## Ga3AlN4 [P63mc], temperature: 500
Boltzmann equation in r2SCAN results
mean lattice thermal conductivity at 500 K by the Boltzmann equation in r2SCAN: 68.21 W/(m K)
lattice thermal conductivity in its worst direction at 500 K by the Boltzmann equation in r2SCAN: 66.70 W/(m K)
ratio of the best direction's lattice thermal conductivity to the worst's at 500 K by the Boltzmann equation in r2SCAN: 1.07
mean width of the phonons, as a share of their frequency, at 500 K by the Boltzmann equation in r2SCAN: 0.65 %
share of the lattice thermal conductivity that is tunnelling between modes at 500 K by the Boltzmann equation in r2SCAN: 0.68 %